With DFT-r2SCAN, we obtain for the vacancy-type Frank partial dislocation in cadmium(II) telluride [F-43m] (b = 1/3⟨111⟩, line direction ⟨110⟩, stacking fault on (111), lowest-energy core structure found, dislocation dipole array with core separation 22 Å) (remark: not checked against measurements) a shortest Cd-Te bond length at the Te core of 2.70 angstrom, a longest Cd–Te bond length in the Te dislocation core of 3.32 angstrom, a shortest Te–Te bond in the Te dislocation core of 2.78 angstrom and a maximum Te–Te bond length at the Te core of 2.83 angstrom.